First-principles data

- amorphous SiO2 with 4.1×10¹⁴ OH/cm², reaction PhCOOH → C7H5O2* + H* (by O-H scission, opening one of the surface's Si-O bonds; PhCOOH = benzoic acid), 1.45 nm² surface unit cell, gas-phase pressure of 10 Pa: transition-state theory on optB88-vdW//r2SCAN+rVV10 (remark: r2SCAN+rVV10 missed its lab check on sticking probabilities; one patch of a glass that a learned potential made; the slab has a lower form; with estimated vibrations) log10 of the first-order rate constant for reaction of the adsorbed species, in s⁻¹, at 250 °C 1.7
- amorphous Si3N4 with 4.3 F and 4.3 NH per nm², reaction RuO4 → RuO4* (with its Ru=O added across a bond of the surface's Si, which opens), 1.16 nm² cell, gas at 10 Pa: transition-state theory on HSE06-D3(BJ)//r2SCAN+rVV10 (remark: r2SCAN+rVV10 missed its lab check on sticking probabilities; its edge-sharing tetrahedra may be unusually reactive; one patch of a glass that a learned potential made; the slab has a lower form; with estimated vibrations) log10 of the first-order rate constant for reaction of the adsorbed species, in s⁻¹, at 250 °C -0.5
- clean W(110), reaction HfCp(NMe2)3 → C11H22HfN3* + H* (by C-H scission; HfCp(NMe2)3 = (cyclopentadienyl)tris(dimethylamido)hafnium) at a full inhibitor layer of thiophene (bound by thiophene → C4H4S*; 2.7 per nm²), less one molecule per cell,, 1.48 nm² surface unit cell, gas-phase pressure of 10 Pa: transition-state theory on rev-vdW-DF2//r2SCAN+rVV10 (remark: not checked against measurements; from a constrained structure, not a true saddle; its electronic state is in doubt; the true top may be higher; with estimated vibrations) log10 of the first-order rate constant for reaction of the adsorbed species, in s⁻¹, at 250 °C 8.8, lg(k_rev/s⁻¹), T = 250 °C 3.1, log10 of the probability of reaction per gas-surface collision at 250 °C -2.8
- bare Mo(110), reaction [C4H9O3P]H* + HfCl4 → [C4H9O3P]HfCl3* + HCl at a full inhibitor layer of butylphosphonic acid (bound by BuPO3H2 → PC4H10O3* + ½ H2; 5.9 per nm²), 1.54 nm² cell, gas at 10 Pa: transition-state theory on optB88-vdW//r2SCAN+rVV10 (remark: not checked against measurements; from a constrained structure, not a true saddle; with estimated vibrations) log10 of the first-order rate constant for reaction of the adsorbed species, in s⁻¹, at 250 °C -31.8